crystal; space group; method; ionization potential [eV]
Mg2InSbN4(010) slab; #31; r2SCAN; 5.11